Computed values

Q: What does r2SCAN+rVV10 give for Al1 C3 Cl5 N1 S2 (P-1)?
A: The net magnetic moment is 0.0 μB per atom.